Computed values

r2SCAN predicts that the V(W)⁰ defect in WTiSi2 [Pmm2, #25] (32-atom host supercell, chemical potentials taken from the elemental phases) (remark: doubtful: it includes the strain energy of another functional's geometry) has a formation energy of 1.55 eV. PBE gives Ta3MoCo2 (110) [Fmm2, #42] (6.4 Å thick) a mean nearest-neighbour distance of 2.504 Å, a separation of the film's two opposite outermost atomic planes of 5.134 Å and a smallest interatomic separation of 2.430 Å.